DFT results

SevenNet-0 (machine-learned potential) run on Li2PNO2 in Cmc21, +1% biaxial strain in the (010) plane finished: volume per atom = 10.0 Å³ per atom
Stillinger-Weber (force field) run on Zn2SeTe in P3m1, -1.5% biaxial strain in the (11-20) plane (remark: without LO-TO splitting) finished: highest-frequency Γ mode without LO–TO splitting = 320 cm^-1
LDA run on LiCaAlF6 in P-31c finished: electron effective mass = 0.57 m_0
PBEsol run on sarcopside-type Ni3P2O8, at 6 GPa finished: net spin moment = 0.46 μB/atom